{"compound": "amorphous In-Ga-Zn oxide (In:Ga:Zn = 3:1:2)", "system": "O atom (bonded to 2 In and 1 Ga; 3.17 Å from the defect) at an O vacancy holding one H (charge +1; as H on metal; the missing O was bonded to 3 In; nearest metals In at 2.0 Å, In at 2.0 Å, In at 2.2 Å, Ga at 3.5 Å and Zn at 3.7 Å)", "method": "r²SCAN", "remark": "such values missed their lab check; a learned potential made the glass", "quadrupole coupling C_Q of ¹⁷O [MHz]": 4.82, "field-gradient asymmetry η": 0.56}
{"compound": "molecular O2 trapped interstitially in an amorphous In/Ga/Zn oxide, In:Ga:Zn = 1:3:2", "system": "site: beside a void, form at q = 0: triplet O2, metal bonds: none on either O", "method": "HISS", "remark": "a learned potential made the glass; not checked against measurements, and a related check on crystals missed; one site in one model", "effective correlation energy U [eV]": 0.33}
{"compound": "gallium zinc oxide (amorphous, 1 Ga per 5 Zn)", "system": "O atom (neighbours Zn at 1.98 Å (which has 4 O), Zn at 2.04 Å (3 O), Zn at 2.06 Å (4 O), Zn at 2.09 Å (4 O); 3.1 Å from the defect) at an O vacancy holding one H (charge 0; as H on metal; the missing O was bonded to 2 Ga and 1 Zn; nearest metals Ga at 1.9 Å, Ga at 2.0 Å, Ga at 2.5 Å, Zn at 2.5 Å and Zn at 3.1 Å)", "method": "r²SCAN", "remark": "a learned potential made the glass; this form is never the stable one in HSE06", "net s spin on the atom (in its PAW sphere) [electrons]": 0.011, "net p spin on the atom (in its PAW sphere) [electrons]": 0.134}
{"compound": "Ru(0001) with no preadsorbed species", "system": "band of the skeletal bend at N bonded to two C, Hf and Ru (the lower in wavenumber of 2 such; one mode per cell) at the reacting site after the step Hf(NMe2)4 → Hf(NMe2)3* + NMe2*, supercell cross-section 1.0 nm²", "method": "r²SCAN+rVV10", "remark": "such values missed their lab check in r2SCAN+rVV10; the product may have lower forms", "harmonic wavenumber [cm-1]": 421, "harmonic wavenumber with D in place of H [cm-1]": 368}
{"compound": "clean W(110) vs. a-Si3N4 bearing 4.3 NH2/nm² and 4.3 NH/nm²", "system": "initial uptake of MoOF4 after the inhibitor aniline (100 Pa; a full layer wherever it stays), precursor pressure of 10 Pa", "method": "transition-state theory on rev-vdW-DF2//r²SCAN+rVV10 (no better than guessing on published processes)", "remark": "this method missed its lab check on sticking probabilities; first steps on ideal surfaces, not a film's selectivity; one patch of a glass that a learned potential made; the slab has a lower form; this approach missed its lab check on selectivity; uptake on W(110) may be too high", "log10 of the uptake rate on W(110) over that on Si3N4 (250 °C)": 0.0, "log10 of the uptake rate on W(110) over that on Si3N4 (400 °C)": 0.1, "log10 of the uptake rate on W(110) over that on Si3N4 (550 °C)": 0.2}
{"compound": "4H-carborundum", "system": "F in an interstitial position, 4H polytype, charge state -1", "method": "HSE06", "remark": "from a small supercell, whose images affect the defect strongly", "on-site force constant of F (softest direction) [eV/Å²]": 14.9, "on-site force constant of F (intermediate direction) [eV/Å²]": 16.9, "on-site force constant of F (stiffest direction) [eV/Å²]": 16.9}
{"compound": "the reaction SiCl3CH3* → CH3* + SiCl3* on Si-terminated NbSi2(10-12)", "method": "harmonic transition-state theory on RPBE//rev-vdW-DF2", "remark": "a lower path, on which other bonds change too, may exist; only an estimate, as no saddle converged; the reactant is unbound in this method, so this means little", "log10 of the forward rate constant in s⁻¹ (200 °C)": -9.6, "log10 of the forward rate constant in s⁻¹ (300 °C)": -6.0, "log10 of the forward rate constant in s⁻¹ (400 °C)": -3.4}
{"compound": "bcc molybdenum", "system": "He in an interstitial position, in the lowest-energy configuration along its migration path", "method": "r²SCAN", "remark": "the same calculation in PBEsol missed its lab check", "isotropic principal value of the elastic dipole (positive if it expands the crystal) [eV]": 10.5}
{"compound": "initially bare Si0.5Ge0.5(100), with buckled dimers (p(2×2)), after adsorbing 1.6 HCl per nm²", "system": "1.23 nm² cell", "method": "r²SCAN+rVV10", "remark": "one random arrangement of the alloy", "number of broken back bonds in the cell": 0.0}
{"compound": "AlMo3", "space_group": "Pm-3n", "system": "Mo vacancy", "method": "r²SCAN", "relaxation volume (216-site supercell) [Å³]": -4.3, "distance from the vacant site to the nearest Mo atom [Å]": 2.39}
{"compound": "regular O site near the interface between amorphous In3GaZn2O8 and amorphous HfO2 on top of it", "system": "3.4 Å into the amorphous HfO2 from interface 1, total charge +1, reaction: among the atoms of O-H, a step that breaks O-H and forms Zn-O and O-H", "method": "r²SCAN", "remark": "one path at one site in one model; may include a change elsewhere in the stack; not checked against measurements", "reaction energy (final less initial state) [eV]": -0.03}
{"compound": "Si(110), with one H on each top Si atom, after adsorbing 9.6 H per nm²", "system": "reaction H(g) → H(surface), 1.25 nm² cell", "method": "rev-vdW-DF2//r²SCAN+rVV10", "remark": "r2SCAN+rVV10 missed its lab check on metals; a rebuilt layer, which a real surface needn't reach", "mean reaction energy (from zero up to this coverage) [eV]": -2.33}
{"compound": "RhTiSi", "space_group": "Pnma", "system": "r2SCAN-optimized geometry with lattice parameters b < a < c", "method": "PBEsol + Boltzmann transport with a constant relaxation time", "remark": "the same calculation in r2SCAN missed its lab check on Hall coefficients for a constant mean free path; a component's sign depends on the scattering that is assumed", "ordinary weak-field Hall coefficient at 295 K (negative if electron-like) (field along a) [×10⁻¹⁰ m³/C]": 1.06, "ordinary weak-field Hall coefficient at 295 K (negative if electron-like) (field along b) [×10⁻¹⁰ m³/C]": 3.21, "ordinary weak-field Hall coefficient at 295 K (negative if electron-like) (field along c) [×10⁻¹⁰ m³/C]": 0.888, "ordinary weak-field Hall coefficient at 295 K (negative if electron-like) (averaged over directions) [×10⁻¹⁰ m³/C]": 1.72}
{"compound": "bcc tantalum metal", "system": "vacancy-mediated Ru diffusion on the Ta sublattice, path: the lowest for long-range travel", "method": "r²SCAN", "migration barrier [eV]": 2.01}
{"compound": "gas-phase ion-pair formation e⁻ + Me2S → CH3SCH2⁺ + H⁻ + e⁻", "system": "parent molecule: dimethyl sulfide", "method": "ωB97M-V//ωB97X-D3(BJ)", "remark": "not checked against measurements", "thermochemical threshold energy at 0 K [eV]": 10.14}
{"compound": "gas-phase dissociative electron attachment e⁻ + isoprene → CH3C(CH2)CHCH⁻ + H", "system": "parent molecule: 2-methyl-1,3-butadiene", "method": "CCSD(T)//ωB97X-D3(BJ)", "remark": "not checked against measurements", "thermochemical threshold energy at 0 K [eV]": 3.65}
{"compound": "pre-reactive complex for the silylation reaction AlH(CH3)2 + Si2Cl6 → AlH(SiCl3)(CH3) + SiCl3CH3 in the gas phase", "system": "spin-zero state", "method": "ωB97M-V//ωB97X-D3(BJ)", "remark": "not checked against measurements", "enthalpy at 298 K relative to the separated reactants [kJ/mol]": -28.3}
{"compound": "HfZrO4", "space_group": "Pc", "system": "Sc on Hf's site next to interstitial H, polar orthorhombic phase, Hf and Zr in alternate (001) planes, charge 0, C1 symmetry, local vibrational mode: the 2nd highest of 3, a bend or wag of H across its bond to O", "method": "r²SCAN", "isotope shift of the harmonic wavenumber (¹⁸O in place of ¹⁶O at an O 0.97 Å from the defect's H) [cm-1]": -1.8}
{"compound": "N on O's site in amorphous In-Ga-Zn oxide (In:Ga:Zn = 3:1:1)", "system": "mean over sites, Fermi level at the conduction band minimum, against ½N2 and ½O2", "method": "HISS", "remark": "a learned potential made the glass; not checked against measurements, and a related check on crystals missed", "formation energy (charge +1) [eV]": 5.78, "formation energy (charge -1) [eV]": 3.97}
{"compound": "two-atom system of uncharged Lu and Bi in free space", "system": "positive sign corresponds to δ+ on Bi, lowest electronic state obtained", "method": "scalar-relativistic r²SCAN", "dipole moment (0.45 Å apart) [D]": -2.53, "dipole moment (0.5 Å apart) [D]": -2.18, "dipole moment (0.6 Å apart) [D]": -5.63, "dipole moment (0.7 Å apart) [D]": -5.79, "dipole moment (0.8 Å apart) [D]": -5.20, "dipole moment (0.9 Å apart) [D]": -5.13}
{"compound": "gas-phase [SiCl(CH3)3···Si(OCH3)(OSiH3)3]‡ transition state en route to Si(CH3)3(OSi(OSiH3)3) + CH3Cl", "system": "singlet path, step 2 of 2; second reactant: a molecular model of a methoxy group; surface modeled: silica", "method": "ωB97X-D3(BJ)", "Si-Cl distance (bond that the reaction breaks) [Å]": 3.94, "Si-Cl Mayer bond order (bond that the reaction breaks)": 0.00, "C-O distance (bond that the reaction breaks) [Å]": 2.09, "C-O Mayer bond order (bond that the reaction breaks)": 0.25, "Si-O distance (bond that the reaction forms) [Å]": 1.70, "Si-O Mayer bond order (bond that the reaction forms)": 0.86}
{"compound": "dangling-bond center on nitrogen bonded to two silicon atoms in the interfacial region of SiO2 on Si3N4", "system": "distance from interface 2 into the amorphous Si3N4: 6.0 Å", "method": "r²SCAN", "remark": "one site in one model; the glass itself may hold the carrier; the same calculation in HSE06 missed its lab check", "transition level above valence band of amorphous Si3N4 (0/-1) [eV]": 0.80}
{"compound": "wurtzite aluminium nitride", "system": "Al-site Ti, in the q = +1 charge state", "method": "r²SCAN", "displacement of Ti from the lattice site [Å]": 0.05}
{"compound": "chlorinated monoclinic HfO2(-111), with 2.3 terminal Cl and 6.9 bridging Cl per nm²", "system": "surface O atom (bonded to 4 Hf; 3.1 Å below the surface's top heavy atom; one of 3 alike)", "method": "r²SCAN+rVV10", "shortest bond length O-Hf [Å]": 2.08, "longest bond length O-Hf [Å]": 2.31}